{"compound": "Ag1 Cr2 Cu1 Se8 Sn2", "space_group": "Imm2", "method": "LDA", "magnetic moment [μB/atom]": 0.42}